| crystal | system | theory | remark | result |
|---|---|---|---|---|
| dried amorphous SiO2, with strained, exposed Si and 1.4 free OH per nm² | MoO2Cl2 adsorbed on a full inhibitor layer of aniline (bound by aniline → C6H6N* + H*; 1.4 per nm²), 1.45 nm² cell, gas at 10 Pa | transition-state theory on optB88-vdW//r2SCAN+rVV10 | not checked against measurements; one patch of a glass that a learned potential made; the slab has a lower form; with estimated vibrations | log10(equilibrium coverage) of the molecularly adsorbed species at 400 °C, as a fraction of sites and with reactions neglected -8.9 |
| bare ruthenium(0001) | pentakis(dimethylamido)tantalum adsorbed, 1.01 nm² surface unit cell, gas-phase pressure of 10 Pa | transition-state theory on optB88-vdW//r2SCAN+rVV10 | not checked against measurements | log10(equilibrium coverage) of the molecularly adsorbed species at 250 °C, as a fraction of sites and with reactions neglected -3.4 |
| OH-terminated a-MoO3 (4.1 OH/nm²) as a model for molybdenum native oxide | HfCl4 adsorbed on a full inhibitor layer of butylphosphonic acid (bound by BuPO3H2 + OH* → PC4H10O3* + H2O; 3.4 per nm²), 1.46 nm² surface unit cell, gas-phase pressure of 10 Pa | transition-state theory on rev-vdW-DF2//r2SCAN+rVV10 | not checked against measurements; a structure isn't fully relaxed; one patch of a glass that a learned potential made; with estimated vibrations | log10(equilibrium coverage) of the molecularly adsorbed species at 250 °C, as a fraction of sites and with reactions neglected -4.2 |
| bare tungsten(110) | (dimethylamino)dimethyl(3,3,3-trifluoropropyl)silane adsorbed, 1.13 nm² surface unit cell, gas-phase pressure of 10 Pa | transition-state theory on rev-vdW-DF2//r2SCAN+rVV10 | this method missed its lab check on desorption | log10(equilibrium coverage) of the molecularly adsorbed species at 250 °C, as a fraction of sites and with reactions neglected -4.6 |
| bare TiN(100) slab | (benzene)(1,3-cyclohexadiene)ruthenium adsorbed on a full inhibitor layer of butanethiol (bound by BuSH → C4H9S* + ½ H2; 5.6 per nm²), 1.78 nm² surface unit cell, gas-phase pressure of 10 Pa | transition-state theory on r2SCAN+rVV10 | not checked against measurements; its electronic state is in doubt; the reference layer relaxed to a lower form; with estimated vibrations | log10(equilibrium coverage) of the molecularly adsorbed species at 250 °C, as a fraction of sites and with reactions neglected -10.3 |
| amorphous Ta2O5 with 4.7 OH per nm² | butanethiol adsorbed, 1.27 nm² cell, gas at 10 Pa | transition-state theory on HSE06-D3(BJ)//r2SCAN+rVV10 | not checked against measurements; one patch of a glass that a learned potential made; the slab has a lower form | log10(equilibrium coverage) of the molecularly adsorbed species at 250 °C, as a fraction of sites and with reactions neglected -1.7 |
| a-HfO2 (6.7 OH/nm²) | HfCl4 adsorbed on a full inhibitor layer of ethanethiol (bound by EtSH + OH* → C2H5S* + H2O; 3.3 per nm²), 1.19 nm² surface unit cell, gas-phase pressure of 10 Pa | transition-state theory on rev-vdW-DF2//r2SCAN+rVV10 | not checked against measurements; one patch of a glass that a learned potential made; with estimated vibrations | log10(equilibrium coverage) of the molecularly adsorbed species at 250 °C, as a fraction of sites and with reactions neglected -3.2 |
| bare tantalum(110) | butanethiol adsorbed, 1.23 nm² surface unit cell, gas-phase pressure of 10 Pa | transition-state theory on rev-vdW-DF2//r2SCAN+rVV10 | this method missed its lab check on desorption | log10(equilibrium coverage) of the molecularly adsorbed species at 250 °C, as a fraction of sites and with reactions neglected 0.0 |
| β-Si3N4(0001) with 6.0 Si-H and 6.0 NH per nm² | (dimethylamino)trimethylsilane adsorbed, 1.50 nm² cell, gas at 10 Pa | transition-state theory on optB88-vdW//r2SCAN+rVV10 | not checked against measurements | log10(equilibrium coverage) of the molecularly adsorbed species at 250 °C, as a fraction of sites and with reactions neglected -7.4 |
| a-Al2O3 (7.2 OH/nm²) | MoCl5 adsorbed on a full inhibitor layer of (dimethylamino)trimethylsilane (bound by SiMe3(NMe2) + H* → SiC3H9* + C2H7N; 2.7 per nm²), 1.11 nm² surface unit cell, gas-phase pressure of 10 Pa | transition-state theory on HSE06-D3(BJ)//r2SCAN+rVV10 | not checked against measurements; one patch of a glass that a learned potential made; the slab has a lower form; with estimated vibrations | log10(equilibrium coverage) of the molecularly adsorbed species at 400 °C, as a fraction of sites and with reactions neglected -7.3 |
| hydroxylated (-111) surface of monoclinic ZrO2, with 4.5 bridging OH groups per nm² | HfCl4 adsorbed on a full inhibitor layer of trimethoxy(propyl)silane (bound by Si(nPr)(OMe)3 + H* → SiC5H13O2* + CH4O; 2.3 per nm²), 1.33 nm² surface unit cell, gas-phase pressure of 10 Pa | transition-state theory on ωB97M-V//r2SCAN+rVV10 | not checked against measurements; with estimated vibrations | log10(equilibrium coverage) of the molecularly adsorbed species at 250 °C, as a fraction of sites and with reactions neglected -9.2 |
| bare molybdenum(110) | H2O adsorbed on a full inhibitor layer of acetylacetone (enol) (bound by Hacac → C5H7O2* + ½ H2; 3.3 per nm²), 1.54 nm² surface unit cell, gas-phase pressure of 10 Pa | transition-state theory on r2SCAN+rVV10 | this method missed its lab check on layers' densities and losses; includes a rearrangement of the surface; the reference surface relaxed to a lower form | log10(equilibrium coverage) of the molecularly adsorbed species at 250 °C, as a fraction of sites and with reactions neglected -10.2 |
| bare copper(111) | H2O adsorbed on a full inhibitor layer of 3-hexyne (bound by hexyne → C6H9* + ½ H2; 2.7 per nm²), 1.48 nm² surface unit cell, gas-phase pressure of 10 Pa | transition-state theory on r2SCAN+rVV10 | this method missed its lab check on layers' densities and losses | log10(equilibrium coverage) of the molecularly adsorbed species at 250 °C, as a fraction of sites and with reactions neglected -6.9 |
| AlN(0001) with 0.75 ML NH2 + 0.25 ML NH3 on the surface Al atoms | Mo(CO)6 adsorbed, 1.00 nm² surface unit cell, gas-phase pressure of 10 Pa | transition-state theory on optB88-vdW//r2SCAN+rVV10 | not checked against measurements; the polar slab has an unscreened field | log10(equilibrium coverage) of the molecularly adsorbed species at 250 °C, as a fraction of sites and with reactions neglected -8.4 |
| bare C54-TiSi2(001) slab | (cyclopentadienyl)tris(dimethylamido)hafnium adsorbed, 1.57 nm² surface unit cell, gas-phase pressure of 10 Pa | transition-state theory on r2SCAN+rVV10 | not checked against measurements; the adsorbed molecule has a nearly broken bond; the slab has a lower form | log10(equilibrium coverage) of the molecularly adsorbed species at 250 °C, as a fraction of sites and with reactions neglected 0.0 |
| bare Co(0001) | HfCl4 adsorbed on a full inhibitor layer of acetic acid (bound by AcOH → C2H3O2* + ½ H2; 6.8 per nm²), less one molecule per cell,, 1.47 nm² cell, gas at 10 Pa | transition-state theory on optB88-vdW//r2SCAN+rVV10 | not checked against measurements; the inhibitors move aside, over an unknown barrier; with estimated vibrations | log10(equilibrium coverage) of the molecularly adsorbed species at 250 °C, as a fraction of sites and with reactions neglected 0.0 |
| bare platinum(111) | tricarbonyl(trimethylenemethane)ruthenium adsorbed on a full inhibitor layer of butanethiol (bound by BuSH → C4H9S* + ½ H2; 5.4 per nm²), 1.67 nm² surface unit cell, gas-phase pressure of 10 Pa | transition-state theory on r2SCAN+rVV10 | not checked against measurements; with estimated vibrations | log10(equilibrium coverage) of the molecularly adsorbed species at 250 °C, as a fraction of sites and with reactions neglected -10.3 |
| a-TiO2 (4.1 OH/nm²) | HfCl4 adsorbed on a full inhibitor layer of bis(dimethylamino)dimethylsilane (bound by SiMe2(NMe2)2 + H* → SiC4H12N* + C2H7N; 2.0 per nm²), less one molecule per cell,, 1.46 nm² surface unit cell, gas-phase pressure of 10 Pa | transition-state theory on HSE06-D3(BJ)//r2SCAN+rVV10 | not checked against measurements; one patch of a glass that a learned potential made; with estimated vibrations | log10(equilibrium coverage) of the molecularly adsorbed species at 250 °C, as a fraction of sites and with reactions neglected 0.0 |